Simulation summary

Compound	Space group	Method	Formation energy [eV/atom]
MgZnPt2O6	R3, #146	DFT-r2SCAN	-1.28
Ti5Co	P4/mmm, #123	DFT-PBEsol	-0.13